First-principles data

1. amorphous multicomponent oxide with In, Ga and Zn cations in a mole ratio of 2:3:1, O atom (bonded to 2 In, 1 Ga and 1 Zn; 2.87 Å from the defect) at an O vacancy (charge +2; the missing O was bonded to 2 In, 1 Ga and 1 Zn; nearest metals In at 2.3 Å, Zn at 2.3 Å, In at 2.9 Å, Ga at 2.9 Å and Ga at 3.4 Å): LAK on r2SCAN geometries (remark: such values missed their lab check; a learned potential made the glass) ¹⁷O quadrupolar coupling constant C_Q 3.16 MHz
2. Ga2O3 with an amorphous structure, O atom (bonded to 3 Ga; 3.89 Å from the defect) at an O vacancy holding one H (charge +1; as H on metal; the missing O was bonded to 3 Ga; nearest metals Ga at 1.8 Å, Ga at 2.1 Å, Ga at 2.4 Å, Ga at 3.2 Å and Ga at 3.5 Å): LAK on r2SCAN geometries (remark: such values missed their lab check; a learned potential made the glass) ¹⁷O quadrupolar coupling constant C_Q 5.15 MHz